Computed values

We ran r²SCAN+rVV10 on a-Si₀.₃₈Al₀.₃₇Ca₀.₂₅O₁.₅₆₅ (remark: a learned potential made the glass) and found that its harmonic cV at 500 K is 0.947 kJ/(kg K) and its harmonic cV at 600 K is 0.998 kJ/(kg K).
We ran r2SCAN on W₀.₅₈Ta₀.₁₅B₀.₂₇ amorphous alloy (remark: a learned potential made the glass) and found that its harmonic cV at 500 K is 0.171 kJ/(kg K) and its harmonic cV at 600 K is 0.174 kJ/(kg K).
We ran r2SCAN on Fe₀.₇₈W₀.₀₅P₀.₁₇ amorphous alloy (remark: a learned potential made the glass) and found that its harmonic cV at 500 K is 0.413 kJ/(kg K) and its harmonic cV at 600 K is 0.417 kJ/(kg K).
When amorphous silicon aluminum zirconium oxynitride (Al/(Si+Al+Zr) = 0.12, Zr/(Si+Al+Zr) = 0.07, N/(N+O) = 0.66) is calculated with r²SCAN+rVV10 (remark: a learned potential made the glass), the harmonic cV at 100 K is 0.179 kJ/(kg K), the harmonic cV at 150 K is 0.323 kJ/(kg K), the harmonic cV at 200 K is 0.453 kJ/(kg K), the harmonic cV at 250 K is 0.566 kJ/(kg K), the harmonic cV at 300 K is 0.661 kJ/(kg K) and the harmonic cV at 400 K is 0.803 kJ/(kg K).
We ran r²SCAN+rVV10 on amorphous Zr61Nb39 oxide (remark: a learned potential made the glass) and found that its harmonic cV at 500 K is 0.557 kJ/(kg K) and its harmonic cV at 600 K is 0.576 kJ/(kg K).
We ran r²SCAN+rVV10 on a-Bi₀.₆₁Al₀.₃₂Ge₀.₀₇O₁.₅₃₅ (remark: a learned potential made the glass) and found that its harmonic cV at 500 K is 0.343 kJ/(kg K) and its harmonic cV at 600 K is 0.354 kJ/(kg K).
We ran r²SCAN+rVV10 on a-Sn₀.₀₅Se₀.₉₅ (remark: a learned potential made the glass) and found that its harmonic cV at 100 K is 0.226 kJ/(kg K), its harmonic cV at 150 K is 0.262 kJ/(kg K), its harmonic cV at 200 K is 0.280 kJ/(kg K), its harmonic cV at 250 K is 0.289 kJ/(kg K), its harmonic cV at 300 K is 0.295 kJ/(kg K) and its harmonic cV at 400 K is 0.300 kJ/(kg K).
When Ta₀.₆₂Si₀.₃₈ amorphous alloy is calculated with r2SCAN (remark: a learned potential made the glass), the harmonic cV at 100 K is 0.114 kJ/(kg K), the harmonic cV at 150 K is 0.146 kJ/(kg K), the harmonic cV at 200 K is 0.165 kJ/(kg K), the harmonic cV at 250 K is 0.177 kJ/(kg K), the harmonic cV at 300 K is 0.184 kJ/(kg K) and the harmonic cV at 400 K is 0.191 kJ/(kg K).
We ran r²SCAN+rVV10 on a-Si₀.₅K₀.₃Ge₀.₂O₁.₅₅ (remark: a learned potential made the glass; the cells have voids) and found that its harmonic cV at 500 K is 0.812 kJ/(kg K) and its harmonic cV at 600 K is 0.853 kJ/(kg K).
When amorphous La43Ga37Nb20 oxide is calculated with r²SCAN+rVV10 (remark: a learned potential made the glass), the harmonic cV at 500 K is 0.464 kJ/(kg K) and the harmonic cV at 600 K is 0.478 kJ/(kg K).
We ran r²SCAN+rVV10 on a-Ge₀.₁₁As₀.₁₁Se₀.₇₈ (remark: a learned potential made the glass) and found that its harmonic cV at 100 K is 0.223 kJ/(kg K), its harmonic cV at 150 K is 0.265 kJ/(kg K), its harmonic cV at 200 K is 0.286 kJ/(kg K), its harmonic cV at 250 K is 0.297 kJ/(kg K), its harmonic cV at 300 K is 0.304 kJ/(kg K) and its harmonic cV at 400 K is 0.311 kJ/(kg K).
We ran r²SCAN+rVV10 on a-Si–C (33 at.% Si and 67 at.% C, mass density 2.208 g cm⁻³) (remark: a learned potential made the glass) and found that its harmonic cV at 500 K is 1.08 kJ/(kg K) and its harmonic cV at 600 K is 1.16 kJ/(kg K).
We ran r²SCAN+rVV10 on a-Sn₀.₂₉Zn₀.₂₉In₀.₂₈Ge₀.₁₄O₁.₅₇ (remark: a learned potential made the glass) and found that its harmonic cV at 100 K is 0.183 kJ/(kg K), its harmonic cV at 150 K is 0.264 kJ/(kg K), its harmonic cV at 200 K is 0.327 kJ/(kg K), its harmonic cV at 250 K is 0.373 kJ/(kg K), its harmonic cV at 300 K is 0.407 kJ/(kg K) and its harmonic cV at 400 K is 0.451 kJ/(kg K).
We ran r²SCAN+rVV10 on amorphous Nb19Ti12Ta6Te63 oxide (remark: a learned potential made the glass) and found that its harmonic cV at 100 K is 0.185 kJ/(kg K), its harmonic cV at 150 K is 0.264 kJ/(kg K), its harmonic cV at 200 K is 0.324 kJ/(kg K), its harmonic cV at 250 K is 0.368 kJ/(kg K), its harmonic cV at 300 K is 0.401 kJ/(kg K) and its harmonic cV at 400 K is 0.444 kJ/(kg K).
When amorphous Cu66Ni19P15 is calculated with r2SCAN (remark: a learned potential made the glass), the harmonic cV at 100 K is 0.260 kJ/(kg K), the harmonic cV at 150 K is 0.332 kJ/(kg K), the harmonic cV at 200 K is 0.369 kJ/(kg K), the harmonic cV at 250 K is 0.389 kJ/(kg K), the harmonic cV at 300 K is 0.401 kJ/(kg K) and the harmonic cV at 400 K is 0.414 kJ/(kg K).
When Zr₀.₆₂Ti₀.₁₂Si₀.₂₆ amorphous alloy is calculated with r2SCAN (remark: a learned potential made the glass), the harmonic cV at 500 K is 0.348 kJ/(kg K) and the harmonic cV at 600 K is 0.351 kJ/(kg K).
When a-Ga₀.₀₆Ge₀.₃₇As₀.₂₆S₀.₃₁ is calculated with r²SCAN+rVV10 (remark: a learned potential made the glass), the harmonic cV at 500 K is 0.400 kJ/(kg K) and the harmonic cV at 600 K is 0.404 kJ/(kg K).
When Zr₀.₆₈Pt₀.₀₅Si₀.₀₈P₀.₁₉ amorphous alloy is calculated with r2SCAN (remark: a learned potential made the glass), the harmonic cV at 500 K is 0.303 kJ/(kg K) and the harmonic cV at 600 K is 0.306 kJ/(kg K).
When a-Si₀.₅₉Na₀.₃₃B₀.₀₈O₁.₄₆₅ is calculated with r²SCAN+rVV10 (remark: a learned potential made the glass), the harmonic cV at 100 K is 0.342 kJ/(kg K), the harmonic cV at 150 K is 0.502 kJ/(kg K), the harmonic cV at 200 K is 0.627 kJ/(kg K), the harmonic cV at 250 K is 0.729 kJ/(kg K), the harmonic cV at 300 K is 0.813 kJ/(kg K) and the harmonic cV at 400 K is 0.939 kJ/(kg K).
We ran r2SCAN on Co₀.₇Si₀.₁₃B₀.₁₂P₀.₀₅ amorphous alloy (remark: a learned potential made the glass) and found that its harmonic cV at 100 K is 0.227 kJ/(kg K), its harmonic cV at 150 K is 0.329 kJ/(kg K), its harmonic cV at 200 K is 0.390 kJ/(kg K), its harmonic cV at 250 K is 0.428 kJ/(kg K), its harmonic cV at 300 K is 0.453 kJ/(kg K) and its harmonic cV at 400 K is 0.481 kJ/(kg K).
When a-Ge₀.₁₈Sb₀.₃₄Te₀.₂₃Se₀.₂₅ is calculated with r²SCAN+rVV10 (remark: a learned potential made the glass), the harmonic cV at 500 K is 0.238 kJ/(kg K) and the harmonic cV at 600 K is 0.239 kJ/(kg K).
When a-Si-H-C-N (28 at.% H, 18 at.% C and 6 at.% N, balance Si, mass density 1.951 g cm⁻³) is calculated with r²SCAN+rVV10 (remark: a learned potential made the glass; the alloy has partly unmixed), the harmonic cV at 100 K is 0.301 kJ/(kg K), the harmonic cV at 150 K is 0.480 kJ/(kg K), the harmonic cV at 200 K is 0.630 kJ/(kg K), the harmonic cV at 250 K is 0.753 kJ/(kg K), the harmonic cV at 300 K is 0.853 kJ/(kg K) and the harmonic cV at 400 K is 1.00 kJ/(kg K).
When a-Zn₀.₇In₀.₃Ox is calculated with r²SCAN+rVV10 (remark: a learned potential made the glass), the harmonic cV at 100 K is 0.209 kJ/(kg K), the harmonic cV at 150 K is 0.296 kJ/(kg K), the harmonic cV at 200 K is 0.361 kJ/(kg K), the harmonic cV at 250 K is 0.407 kJ/(kg K), the harmonic cV at 300 K is 0.439 kJ/(kg K) and the harmonic cV at 400 K is 0.479 kJ/(kg K).
When a-Ge₀.₄₂Si₀.₁₄Te₀.₂₇Se₀.₁₇ is calculated with r²SCAN+rVV10 (remark: a learned potential made the glass), the harmonic cV at 100 K is 0.200 kJ/(kg K), the harmonic cV at 150 K is 0.241 kJ/(kg K), the harmonic cV at 200 K is 0.263 kJ/(kg K), the harmonic cV at 250 K is 0.275 kJ/(kg K), the harmonic cV at 300 K is 0.283 kJ/(kg K) and the harmonic cV at 400 K is 0.291 kJ/(kg K).
We ran r²SCAN+rVV10 on amorphous Al77Ti23 oxide (remark: a learned potential made the glass) and found that its harmonic cV at 500 K is 0.953 kJ/(kg K) and its harmonic cV at 600 K is 1.00 kJ/(kg K).
When Ti₀.₅₃Cu₀.₁₅Si₀.₃₂ amorphous alloy is calculated with r2SCAN (remark: a learned potential made the glass), the harmonic cV at 500 K is 0.543 kJ/(kg K) and the harmonic cV at 600 K is 0.551 kJ/(kg K).
We ran r²SCAN+rVV10 on amorphous C48B42H10 at 1.727 g/cm³ (remark: a learned potential made the glass) and found that its harmonic cV at 500 K is 1.60 kJ/(kg K) and its harmonic cV at 600 K is 1.77 kJ/(kg K).
We ran r2SCAN on Mo₀.₅₄Ti₀.₁W₀.₀₆B₀.₃ amorphous alloy (remark: a learned potential made the glass) and found that its harmonic cV at 100 K is 0.154 kJ/(kg K), its harmonic cV at 150 K is 0.212 kJ/(kg K), its harmonic cV at 200 K is 0.250 kJ/(kg K), its harmonic cV at 250 K is 0.276 kJ/(kg K), its harmonic cV at 300 K is 0.293 kJ/(kg K) and its harmonic cV at 400 K is 0.315 kJ/(kg K).
We ran r²SCAN+rVV10 on a-La₀.₄₆Hf₀.₃₇Zr₀.₁₇O₁.₇₇ (remark: a learned potential made the glass) and found that its harmonic cV at 500 K is 0.364 kJ/(kg K) and its harmonic cV at 600 K is 0.373 kJ/(kg K).
We ran r²SCAN+rVV10 on amorphous Ge40Ga11Se49 (remark: a learned potential made the glass) and found that its harmonic cV at 100 K is 0.229 kJ/(kg K), its harmonic cV at 150 K is 0.275 kJ/(kg K), its harmonic cV at 200 K is 0.297 kJ/(kg K), its harmonic cV at 250 K is 0.308 kJ/(kg K), its harmonic cV at 300 K is 0.315 kJ/(kg K) and its harmonic cV at 400 K is 0.321 kJ/(kg K).
We ran r²SCAN+rVV10 on a-Ge₀.₂Si₀.₂Sb₀.₂₉Te₀.₃₁ (remark: a learned potential made the glass) and found that its harmonic cV at 500 K is 0.256 kJ/(kg K) and its harmonic cV at 600 K is 0.258 kJ/(kg K).
When a-In₀.₅₆Zn₀.₂Mg₀.₁₉Ga₀.₀₅O₁.₃₀₅ is calculated with r²SCAN+rVV10 (remark: a learned potential made the glass), the harmonic cV at 500 K is 0.492 kJ/(kg K) and the harmonic cV at 600 K is 0.506 kJ/(kg K).